Calculated properties

InGaZnO4 (amorphous, quench rate = 3 K/ps), O atom (neighbours In at 2.07 Å (which has 5 O), In at 2.11 Å (5 O), In at 2.15 Å (6 O); 2.51 Å from the defect) at an O vacancy holding one H (charge -1; as H on metal; the missing O was bonded to 1 In, 1 Ga and 2 Zn; nearest metals Ga at 1.7 Å, Zn at 1.9 Å, In at 2.4 Å, Zn at 2.5 Å and Ga at 3.5 Å) / r²SCAN ΔSCF (remark: not checked against measurements; a learned potential made the glass; it may ionize in a larger cell; metals trap two of the electrons, and in HSE06 such forms are almost never as stable as charge +1; without the cell's charged background, about 0.2 eV higher per unit of positive charge) / O 1s BE shift vs. mean O BE of the defect-free film -0.46 eV
amorphous SiO2 with 4.1 OH/nm², reaction Mo(CO)6 → Mo(CO)5* + CO at a full inhibitor layer of 2,2,6,6-tetramethyl-3,5-heptanedione (enol) (bound by Hthd + OH* → C11H19O2* + H2O; 1.4 per nm²), supercell area of 1.45 nm² / HSE06-D3(BJ)//r²SCAN+rVV10 (remark: not checked against measurements; an unconfirmed saddle; one patch of a glass that a learned potential made; the reference layer relaxed to a lower form; the slab has a lower form) / transition-state energy relative to the separated reactants 1.26 eV / transition-state energy relative to the adsorbed state 1.86 eV / change in transition-state energy on inhibition, inhibited minus uninhibited, most favourable site on each surface 1.01 eV
GaMe3 adsorbed on Ru(0001), with a full layer of H in fcc hollows, coverage 0.99 per nm², intact / vdW-DF2 (remark: not checked against measurements) / E_slab+ads − E_slab − E_ads,free -0.46 eV